crystal; symmetry; system; theory; remark; result; observed
ordered Sn₀.₂₅Si₀.₇₅O₂; #5; [010] axis strained uniaxially by +3%; PBEsol; -; mean electron effective mass 0.77 electron masses; -
ditantalum pentoxide (Ta₂O₅); #65; uniaxial strain ∥ [100]: +1.6%, transverse dimensions constant; PBE; doubtful; mean electron effective mass 0.42 electron masses; -
Ti₂N₂ClBr; -; ultrathin sheet; PBE; doubtful; ionization potential 6.63 eV; -
Al₈AgCuNi₂Pt₄; #44; +3% (001) biaxial strain, out-of-plane dimension fixed; r2SCAN; -; theoretical band gap 0.00 eV; -
Zn₄CuMn₃; #229; -; PBE; -; "lattice constant a 6.008 Å; density 7.501 g/cm³; mean distance to the nearest neighbour 2.602 Å; shortest distance from Zn to its first shell of neighbours 2.602 Å; longest distance from Zn to its first shell of neighbours 2.602 Å"; -
copper(II) sulphide (CuS); #225; -; r2SCAN; doubtful: it includes the strain energy of another functional's geometry; formation energy -0.18 eV per atom; CuS (covellite, P63/mmc): formation enthalpy = -53.1 kJ/mol, or -0.275 eV/atom (298.15 K)
cubic perovskite potassium trifluoromanganate; -; spin-unpolarized; rev-vdW-DF2+U; -; theoretical band gap 0.00 eV; -
BiLiO₂; #166; -; r2SCAN; -; theoretical band gap 1.55 eV; -
SnWO5; C2; -; r2SCAN; -; formation energy -2.03 eV per atom; -
CrTaTe4; P2/m; -; rev-vdW-DF2; -; "shortest distance from Ta to its first shell of neighbours 2.772 Å; longest distance from Ta to its first shell of neighbours 2.801 Å"; -
MgZrRuIn; F-43m; -; SevenNet-l3i5 (machine-learned potential); -; volume 19.1 Å³ per atom; -
WTaC₂; #164; -; SevenNet-l3i5 (machine-learned potential); -; lowest optical phonon at the zone centre (negative if imaginary) 64.64 cm⁻¹; -
NbW₂TiSi₄; #25; -; SCAN; -; density of states within about 0.2 eV of the Fermi level 0.443 states/eV per atom; -
Al₃Cu; #139; -; BLYP; -; "density of states within about 0.2 eV of the Fermi level 0.338 states/eV per atom; mean Fermi velocity 13.09 10⁵ m/s"; -
molybdenum sulfoselenide (MoSeS); #12; under biaxial strain of +2% in the (100) plane; PBE+D3(BJ); -; "energy relative to the unstrained cell 10.66 meV/atom; mean in-plane stress, positive in tension 4.625 GPa"; -
ordered Hf₀.₈Zr₀.₂C; #139; -; WC; doubtful: it includes the strain energy of another functional's geometry; formation energy -1.00 eV per atom; -